Simulation summary

1. lone Cu adatom on the Mo-alloyed Ru(0001) surface, with Mo in 25% of top-layer sites: RPBE (remark: not checked against measurements; the added element's arrangement is assumed) lowest hopping diffusion barrier 0.182 eV
2. a single Mo adatom on Cu(111) with Ni in a quarter of its top layer: RPBE (remark: not checked against measurements; the added element's arrangement is assumed) lowest hopping diffusion barrier 0.417 eV
3. lone Cu adatom on the Pt-alloyed Mo(110) surface, with Pt in 25% of top-layer sites: RPBE (remark: not checked against measurements; the added element's arrangement is assumed) lowest hopping diffusion barrier 0.365 eV, adatom–surface atom exchange barrier, E_ex 0.639 eV